Calculated properties

Calculations on a C atom (in CH3O; bonded to 3 H and O) of reacted Hf(OMe)4 (split into C3H9HfO3 (on O and Si) and CH3O (on Si)) on dried amorphous SiO2, with strained, exposed Si and 1.4 free OH per nm² (coverage 0.69 per nm²) with r2SCAN on r2SCAN+rVV10 geometries (remark: one small patch, and a learned potential made the glass; the surface is metastable, as it has a lower form; other products may be lower) yield a Bader charge of C (ground state) of 0.49 e, a Bader charge of C (with the core hole, counting its charge) of -0.57 e and an adsorbate's gain of Bader electrons with the core hole (which overstates the charge transfer) of 0.08.
Calculations on a C atom (bonded to 3 H and N; C-N 1.44 Å; one of 8 alike) of gaseous tris(dimethylamido)aluminium dimer ([Al(NMe2)3]2) (one molecule in free space) with HSE06 ΔSCF on r2SCAN+rVV10 geometries (remark: its lab check passed, but lacked some of these elements) yield a core-level C 1s binding energy (from the vacuum level, calibrated to one measured line) of 290.80 eV and a core-level C 1s binding-energy shift (relative to C bonded to 4 H in gaseous CH4) of -0.04 eV.